PbCdSSe(11-20) (R3m, no. 160) (4.1 Å film) was studied in vdW-DF-cx (remark: doubtful: it includes the strain energy of another functional's geometry), where its surface formation energy equals 0.44 J/m². Within PET-OMat-S (machine-learned potential), NbCu(10-10) (P6_3/mmc, no. 194) (3.4 Å film) is found to have a surface formation energy of 1.77 J/m². Within MACE-MPA-0 (machine-learned potential), LiCuS2(100) (Pnnm, no. 58) (8.8 Å film) is found to have a surface formation energy of 0.22 J/m². Within PBE+D4, the (100) surface of Zn3S2Se (Imm2) (7.7 Å film) (remark: doubtful: it includes the strain energy of another functional's geometry) is found to have a surface formation energy of 0.60 J/m². Within SevenNet-l3i5 (machine-learned potential), rocksalt titanium mononitride(001) (8.5 Å film) is found to have a surface formation energy of 1.59 J/m². SrSbBr(100) (Fdd2, no. 43) (6.2 Å film) was studied in GGA-PBE (remark: doubtful: it includes the strain energy of another functional's geometry), where its surface formation energy equals -0.35 J/m². face-centered cubic titanium(110) (7.2 Å film) was studied in PW91 (remark: doubtful: it includes the strain energy of another functional's geometry), where its surface formation energy equals 1.83 J/m². In experiments on Ti (phase not stated), the mean surface energy is 1.7 J/m² (high temperature, printed temperature unit doubtful). Within GGA-PBE, CdZn(11-20) (P-6m2, no. 187) (8.7 Å film) is found to have a surface formation energy of 0.42 J/m². Ga2AlAsSb2(100) (Imm2, no. 44) (8.6 Å film) was studied in revTPSS (remark: doubtful: it includes the strain energy of another functional's geometry), where its surface formation energy equals 0.54 J/m². alpha-magnesium hydride(001) (15.0 Å film) was studied in PBE+D3 (remark: doubtful: it includes the strain energy of another functional's geometry), where its surface formation energy equals 0.94 J/m². Within LDA, lanthanum hexaboride(111) (Pm-3m, no. 221) (11.9 Å film) (remark: doubtful: it includes the strain energy of another functional's geometry) is found to have a surface formation energy of 1.92 J/m². Within GGA-PBE, the (001) surface of IrO2 (P42/mnm) (7.9 Å film) (remark: doubtful: it includes the strain energy of another functional's geometry) is found to have a surface formation energy of 2.49 J/m². The (0001) surface of Ti3Al (P63/mmc) (4.6 Å film) was studied in WC (remark: doubtful: it includes the strain energy of another functional's geometry), where its surface formation energy equals 2.07 J/m². TiNbO4(010) (Cmmm, no. 65) (6.8 Å film) was studied in GGA-PBE, where its surface formation energy equals 0.46 J/m². The (11-20) surface of ScAlO3 (R3c) (10.1 Å film) was studied in GGA-PBE (remark: doubtful: it includes the strain energy of another functional's geometry), where its surface formation energy equals 1.42 J/m². Within GGA-PBEsol, the (0001) surface of K3P (P63/mmc) (15.2 Å film) (remark: doubtful: it includes the strain energy of another functional's geometry) is found to have a surface formation energy of 0.24 J/m².